Simulation summary

BaHAt [#62] by r2SCAN+rVV10 -> mass density 6.02 g/cm^3, signed distance to the hull of all other phases (positive above) 61 meV per atom
SrCa2MoO6 [#14] by r2SCAN -> mass density 4.38 g/cm^3, signed distance to the hull of all other phases (positive above) 84 meV per atom, cohesive energy per atom 5.73 eV/atom